Within PET-OMat-S (machine-learned potential), Mg2STe [P3m1] (-1% uniaxial strain along [0001]) is found to have an atomic volume of 28 Å^3/atom.

spinel MgV2O4 [No. 227] was studied in DFT-r2SCAN (remark: not the ground state), where its unit-cell edge length a equals 8.391 Å, its calculated density equals 4.277 g/cm^3, its average nearest-neighbour interatomic distance equals 1.975 Å, its shortest center-to-vertex distance in the Mg coordination polyhedron equals 1.957 Å and its d_max from Mg to its first coordination shell equals 1.957 Å. When it is measured, a = 8.413 Å (spinel) and the density is 4.246 g/cm³ (spinel, X-ray density).

2H delafossite AgAlO2 (uniaxial [1-100] strain of +0.75%) was studied in DFT-PBEsol, where its total energy per atom referenced to zero strain equals 0.441 meV/atom and its σ_uniaxial (tensile > 0) equals 1.999 GPa.

ZrAgIn [Cmcm] was studied in PET-MAD-S 1.6 (machine-learned potential), where its atomic volume equals 20 Å^3/atom.

Within DFT-r2SCAN, CdPt3O6 [Cmmm] is found to have a formation energy of -0.9 eV per atom.

Pt4Rh6LiAu [I4/mmm] was studied in MACE-MPA-0 (machine-learned potential), where its polycrystalline shear modulus in the Voigt-Reuss-Hill approximation equals 84.38 GPa, its isotropic Young's modulus in the Voigt–Reuss–Hill (VRH) scheme equals 220.2 GPa, its stiffness matrix element C11 equals 273.5 GPa, its stiffness matrix element C12 equals 152.8 GPa, its stiffness matrix element C13 equals 148.0 GPa and its stiffness matrix element C33 equals 251.8 GPa.

Within DFT-r2SCAN, intermetallic TiRhPdAg [No. 47] (in the ZrRhPdAg lattice) is found to have a lowest zone-center optical phonon frequency (negative if imaginary) of -73.08 cm-1.

Ag (+3% (111) biaxial strain) was studied in DFT-HSE06, where its density of states within about 0.2 eV of the Fermi energy equals 0.235 states/eV per atom and its mean Fermi speed equals 16.25 10⁵ m/s.

Within PBEsol+SOC, intermetallic RuPdGa2 [No. 225] is found to have an atomic volume of 14 Å^3/atom.

Zn6S3SeTe2 [No. 156] was studied in M05-2X, where its computed Eg equals 3.6 eV.

intermetallic Ca4Cu3AuGa2 [No. 8] was studied in DFT-PBEsol, where its formation energy equals -0.4 eV per atom.

Within vdW-DF3-opt2, ordered P2Se0.5S0.5 [No. 2] is found to have an excess enthalpy over a mechanical mixture of P21/m P2Se and P21/m P2S of -1.531 meV/atom.

MgZn5O6 (magnesium zinc oxide) [No. 21] was studied in r2SCAN+D3(BJ)-ATM (remark: doubtful: it includes the strain energy of another functional's geometry), where its formation energy equals -1.8 eV per atom.

Within TPSS, Nb3Pd [Pm-3n] is found to have a density of states within about 0.2 eV of the Fermi energy of 1.255 states/eV per atom.

Within HISS, Y4AgAl3 [I4/mmm] is found to have an atomic volume of 24 Å^3/atom.

Within DFT-HSE06, intermetallic VNb2 [No. 139] (in the VW2 lattice) is found to have a density of states within about 0.2 eV of the Fermi energy of 1.179 states/eV per atom and a mean Fermi speed of 5.020 10⁵ m/s.

Pb2TiNbO6 (lead titanium niobium oxide) [No. 123] (ε_biax = +2% in the (001) plane, all other strains zero) was studied in DFT-r2SCAN, where its average nearest-neighbour interatomic distance equals 2.163 Å, its shortest center-to-vertex distance in the Nb coordination polyhedron equals 2.015 Å and its d_max from Nb to its first coordination shell equals 2.041 Å.

intermetallic ScNbCo4 [No. 216] (ε_biax = +2% in the (110) plane, all other strains zero) was studied in DFT-HSE06 (remark: without LO-TO splitting), where its ω_max(Γ) equals 321 cm-1.

Within DFT-HSE06, intermetallic ZrRhNiCu [No. 47] (+4.5% axial strain along [001] at fixed cross-section) is found to have a density of states within about 0.2 eV of the Fermi energy of 0.164 states/eV per atom, a mean Fermi speed of 4.752 10⁵ m/s, a total energy per atom referenced to zero strain of 20.52 meV/atom and a σ_uniaxial (tensile > 0) of 9.750 GPa.

Within DFT-PBEsol, MoSiC2 [No. 186] is found to have a formation energy of 0.3 eV per atom.

Within DFT-HSE06, CSi4 [No. 119] (remark: without LO-TO splitting) is found to have an ω_max(Γ) of 680 cm-1.

AgBC4P2N2 [No. 35] was studied in DFT-HSE06 (remark: doubtful: it includes the strain energy of another functional's geometry), where its excess enthalpy over a mechanical mixture of P-43m AgBC4N4 and P-43m AgBC4P4 equals -30.26 meV/atom.

Ba2AuP [R3m] was studied in DFT-PBEsol, where its formation energy equals -0.8 eV per atom.

Within DFT-PBEsol, Cu2CdSiS2Te2 [No. 5] (uniaxial [001] strain of +2%) is found to have a computed Eg of 0.6 eV.

ordered Mg0.5Zn0.5S0.25Te0.75 [No. 25] was studied in DFT-r2SCAN, where its computed smallest direct gap equals 1.701 eV.

Y3Ir2Zn [P4/mmm] (on the lattice of Y3Ir2Au) was studied in DFT-PBEsol (remark: doubtful), where its electron-phonon mass enhancement parameter λ equals 0.288.

Within DFT-r2SCAN, Tl2HgSiSe4 [No. 121] (sheared by +2.4% between the [110] and [001] axes) is found to have a total energy per atom referenced to zero strain of 0.407 meV/atom and a shear stress τ of 0.203 GPa.

Within DFT-PBEsol, KBrCl2 [No. 166] (in the RbBrCl2 lattice) (remark: without LO-TO splitting) is found to have an ω_max(Γ) of 273 cm-1.

Within vdW-DF3-opt1, WGe2 (tungsten germanide) [No. 139] is found to have an atomic volume of 15 Å^3/atom.

Within DFT-HSE06, ordered MgScMo0.5W0.5O4 [No. 12] (uniaxial [010] strain of +1.5%) (remark: not the ground state) is found to have a computed smallest direct gap of 1.894 eV and a σ_uniaxial (tensile > 0) of 3.283 GPa.

Zr4CN [No. 65] (-2% (010) biaxial strain) was studied in DFT-r2SCAN, where its d_max from Zr to its first coordination shell equals 2.313 Å and its lattice strain perpendicular to the (010) planes equals 1.247 %.

Within revTPSS, NbN (niobium nitride) [No. 8] (in the WN lattice) is found to have a density of states within about 0.2 eV of the Fermi energy of 0.283 states/eV per atom and a mean Fermi speed of 3.337 10⁵ m/s.